{"compound": "diamond cubic Si", "space_group": "Fd-3m", "system": "O on Si's site", "method": "HSE06", "nearest-neighbour distance dNN of O (neighbour: Si), charge 0 [angstrom]": 1.72, "O dopant offset from the lattice site at q = 0 [angstrom]": 0.85, "nearest-neighbour distance dNN of O (neighbour: Si), charge -1 [angstrom]": 1.68, "O dopant offset from the lattice site at q = -1 [angstrom]": 1.21}
{"compound": "zinc blende GeSi", "system": "O at the Ge position", "method": "DD-RSH-CAM", "nearest-neighbour distance dNN of O (neighbour: Si), charge 0 [angstrom]": 1.68, "O dopant offset from the lattice site at q = 0 [angstrom]": 0.97, "nearest-neighbour distance dNN of O (neighbour: Si), charge -1 [angstrom]": 1.67, "O dopant offset from the lattice site at q = -1 [angstrom]": 1.25}
{"compound": "3C-SiC", "space_group": "F-43m", "system": "O on C's site", "method": "HSE06", "nearest-neighbour distance dNN of O (neighbour: Si), charge 0 [angstrom]": 1.98, "O dopant offset from the lattice site at q = 0 [angstrom]": 0.04}